DFT results

monoclinic BaSrNb4O12 (P2/m)
functional: r2SCAN
me*: 0.87 m₀